Computed values

strontium pyrotantalate (Cmc2$_{1}$), mobile electrons
functional: HSE06 + SOC
highest power factor normalised by the relaxation time at 300 K: 4.5 ×10¹⁰ W/(m K² s)
highest power factor normalised by the relaxation time at 600 K: 9.7 ×10¹⁰ W/(m K² s)
highest power factor normalised by the relaxation time at 900 K: 18 ×10¹⁰ W/(m K² s)

Ta2VO6 (C2/m), at 300 K
functional: r2SCAN+U
phonon frequency below which 50% of the heat is carried for a grain size of 100 nm: 83 cm⁻¹
phonon frequency below which 90% of the heat is carried for a grain size of 100 nm: 417 cm⁻¹

Ga$_{2}$Rh$_{4}$CoFe (P4/mmm)
functional: PBEsol
plasma frequency of the majority-spin carriers: 3.9 eV
Fermi-level DOS of majority-spin electrons: 0.084 per eV per atom
e–ph coupling parameter λ$_{maj}$ of majority-spin electrons: 0.09
electron–phonon transport coupling constant λ$_{tr}$ for majority-spin carriers: 0.089
EPC constant λ for minority-spin electrons: 0.31
electron–phonon transport coupling constant λ$_{tr}$ for minority-spin carriers: 0.33

half-Heusler RhThSb, positive charge carriers (holes)
functional: HSE06 + SOC
peak relaxation-time-normalized power factor at 300 K with S at least 100 μV K⁻¹ in absolute value: 14 ×10¹⁰ W/(m K² s)

Sr$_{3}$BaS$_{4}$ (Cmmm)
functional: r2SCAN+rVV10
RMS atomic displacement (S, a axis, 298 K): 0.095 Å
root mean square displacement (RMSD) of S along the crystallographic b axis at 298 K: 0.096 Å
√⟨u_c²⟩ of S at 298 K: 0.095 Å

AgInTeSe (Cc)
functional: r2SCAN+rVV10
E above hull: 7 meV per atom
cohesive energy E$_{c}$: 3.16 eV/atom
ρ: 5.86 g/cm³
SOC-corrected formation energy: -0.401 eV/atom

Li4Ca2MgSi2N6 (C2/m)
functional: r²SCAN
E above hull: 0.0 meV per atom
cohesive energy E$_{c}$: 4.49 eV/atom
ρ: 2.82 g/cm³

Cu4Mo5O17 (P-1)
functional: r²SCAN
α$_{e}$: 1.80
electron-polaron binding energy E$_{b}$: 91 meV
average ħω_LO: 50 meV